Computed values

SiSe2 [#122] / HSE03 / computed Eg^dir: 3.079 eV
TaTiMoP3 [#156] / r2SCAN meta-GGA / second-order elastic constant C33: 390.6 GPa / second-order elastic constant C44: 174.9 GPa / orientationally averaged unscreened plasma frequency: 2.048 eV / intraband plasma frequency ωp (E ∥ ab): 1.934 eV / Drude plasma energy ħω_p along the c axis: 2.259 eV / direction-averaged ρλ: 30.29 10⁻¹⁶ Ω m²